{"formula": "H-terminated Ge(111) (one H per surface Ge atom)", "case": "etch step (*Ge)3Ge(NH2) + H2O(g) → (*Ge)2Ge(NH2)(OH) + *GeH (H2O breaking the Ge-Ge back bond), in-plane cell area of 1.25 nm²", "xc": "r²SCAN+rVV10", "length of the new Ge-O bond in the product [Å]": 1.81, "length of the new Ge-H bond in the product [Å]": 1.54}
{"formula": "Si0.5Ge0.5(100)(2×1) with two H per dimer (one on each atom)", "case": "etch step (*Ge)(*Si)(*SiH)GeH + H2O(g) → (*Ge)(*SiH)GeH(OH) + *SiH (H2O breaking the Ge-Si back bond), Ge centre, starting bond lengths Ge–H 1.54 Å, Ge–Si 2.40 Å, Ge–Si 2.46 Å, Ge–Ge 2.44 Å, 2.40 Å bond cleaved, surface area per cell 1.22 nm²", "xc": "r²SCAN+rVV10", "remark": "one random arrangement of the alloy", "length of the new Ge-O bond in the product [Å]": 1.81, "length of the new Si-H bond in the product [Å]": 1.48}